Computed values

crystal & system & functional & remark & ⁷¹Ga quadrupolar coupling constant C_Q [MHz] & η (EFG) \\
\hline
amorphous-phase InGaZnO4 & Ga atom (bonded to 4 O; 3.68 Å from the defect) at an O vacancy holding two H (charge 0; as two H on metals; the missing O was bonded to 3 In and 1 Ga; nearest metals Ga at 1.7 Å, In at 2.1 Å, In at 2.3 Å, In at 2.6 Å and Zn at 3.4 Å) & DFT-r2SCAN & such values missed their lab check; a learned potential made the glass & 23.2 & 0.57 \\